Simulation summary

1. isolated slab with 6 metal-atom layers built from bulk antipolar Pbca ZrO2 in the (001) orientation, indexed on a 10.1 × 5.3 × 5.1 Å cell, bare, doped with 2 Gd for Zr and 1 O vacancy per 53 Å² cell, dopants in the middle layers: r2SCAN+rVV10 (remark: not checked against measurements; the doped film is only metastable) mean effective coordination number (ECoN) of Gd 7.05, avg. bond length (Gd) 2.316 Å, average Bader effective charge of Gd 2.12 e, d_min(Gd–Gd) 4.85 Å, shortest Gd–vacancy distance d(Gd–V_O) 3.28 Å, mean change in the vectors of bonds distant from the dopant sites 0.14 Å